At the TASK level, near-interface N vacancy in Si3N4/Si(001) (2.1 Å from interface 1 in a-Si3N4, coordinated by 3 Si) (remark: one site in one model; shallow levels aren't counted) shows an energetically favored charge state with EF at the VBM of silicon of 1 e and a stable charge state with the Fermi level at the conduction band minimum of Si of 0.00 e.
At the HSE06 level, a Si dangling bond (backed by three Si) near the interface of SiO2 on Si(001) (0.8 Å into the Si from interface 2) (remark: one site in one model; shallow levels aren't counted) shows an energetically favored charge state with EF at the VBM of silicon of 0.00 e and a stable charge state with the Fermi level at the conduction band minimum of Si of -1 e.
According to TASK, interstitial hydrogen near the interface between Si4O5N2 and Si(001) (Δz = 2.4 Å into Si from interface 1, 2 Si bonded in the +1 state, 1 Si in the -1 state) (remark: one site in one model; shallow levels aren't counted; its depth differs with its charge) has an energetically favored charge state with EF at the VBM of silicon of 1 e and a stable charge state with the Fermi level at the conduction band minimum of Si of -1 e.
At the HSE06 level, a silicon dangling bond back-bonded to three silicon atoms near the interface of HfSiO4 with Si(001) (interface 2 (lower Si(001) face in contact with HfSiO4), 0.6 Å into the Si) (remark: one site in one model; shallow levels aren't counted) shows an energetically favored charge state with EF at the VBM of silicon of 1 e and a stable charge state with the Fermi level at the conduction band minimum of Si of -1 e.
At the r²SCAN level, an O vacancy near the interfaces of Hf0.5Zr0.5O2 over SiO2 on Si(001) (0.1 Å into the amorphous SiO2 from interface 3, the second interface of SiO2 with Hf0.5Zr0.5O2, at a site bonded to 2 Hf + 1 Zr) (remark: one site in one model; shallow levels aren't counted) shows an energetically favored charge state with EF at the VBM of silicon of 1 e and a stable charge state with the Fermi level at the conduction band minimum of Si of 0.00 e.
According to TASK, the oxygen vacancy with added hydrogen near the interface between Al2O3 and (001) silicon (0.2 Å into the amorphous Al2O3 from interface 1, the upper (001) face of Si against Al2O3) (remark: one site in one model; shallow levels aren't counted; its depth differs with its charge) has an energetically favored charge state with EF at the VBM of silicon of 1 e and a stable charge state with the Fermi level at the conduction band minimum of Si of -1 e.
At the HSE06 level, a Si vacancy near the interface of HfO2 on Si(001) (1.7 Å into the Si from interface 1, the upper (001) face of Si against HfO2, at a site bonded to 4 Si) (remark: one site in one model; shallow levels aren't counted; includes a wider rearrangement of the stack; the carrier is trapped on other atoms nearby) shows an energetically favored charge state with EF at the VBM of silicon of 2 e and a stable charge state with the Fermi level at the conduction band minimum of Si of -2 e.